DFT results

Within transition-state theory on r²SCAN+rVV10, the reaction O-Hf(NEtMe)2(OH)* + H2O → O-Hf(NEtMe)(OH)2* + HNEtMe (co-reactant's ligand exchange; following O-H* + Hf(NEtMe)4 → O-Hf(NEtMe)3* + HNEtMe and then O-Hf(NEtMe)3* + H2O → O-Hf(NEtMe)2(OH)* + HNEtMe; the grafted Hf is bonded to one O and one OH of the surface) on α-cristobalite SiO2(101) with 4.9 single silanols per nm² (1.63 nm² cell) (remark: this method missed its lab check on barriers; a lower path may exist) is found to have a decadic logarithm of the rate per available site in 1/s, from the gas phase over the barrier, at 1 Torr and 300 °C of 4.7, a decadic logarithm of the rate per available site in 1/s, from the gas phase over the barrier, at 1 Torr and 400 °C of 4.2, a log k (base 10, s⁻¹) referenced to the adsorbed state, T = 100 °C of 6.9, a log k (base 10, s⁻¹) referenced to the adsorbed state, T = 200 °C of 8.0, a log k (base 10, s⁻¹) referenced to the adsorbed state, T = 300 °C of 8.7 and a log k (base 10, s⁻¹) referenced to the adsorbed state, T = 400 °C of 9.3.
The etch step (*Si)(*SiH)2SiF + H2O(g) → (*Si)(*SiH)SiF(OH) + *SiH2 (H2O breaking the Si-Si chain bond) on Si(110), with one H on each top Si atom (1.25 nm² cell) was studied in transition-state theory on HSE06-D3(BJ)//r²SCAN+rVV10 with a CCSD(T) cluster correction (remark: r2SCAN+rVV10 missed its lab check on barriers), where its log base 10 of the number of barrier crossings per second per open site from the gas at 25 °C and 1 Torr equals -29.1, its log base 10 of the number of barrier crossings per second per open site from the gas at 250 °C and 1 Torr equals -15.6, its log base 10 of the number of barrier crossings per second per open site from the gas at 600 °C and 1 Torr equals -8.3, its decadic logarithm of the barrier-crossing rate constant in s⁻¹ from the adsorbed state at 25 °C equals -22.9 and its decadic logarithm of the barrier-crossing rate constant in s⁻¹ from the adsorbed state at 250 °C equals -8.6.